Calculated properties

At the rev-vdW-DF2 level, an ordered monolayer of the amine C18H39N (R-NH2 → RNH2*, R = octadecyl) on pristine (111) facet of Ni (5.5 molecules per nm², 2 per cell) (remark: not checked against measurements; uncertain by about 0.2 μB) shows a Δμ_spin of the ferromagnetic slab (coated − uncoated) of -0.2 μB per molecule.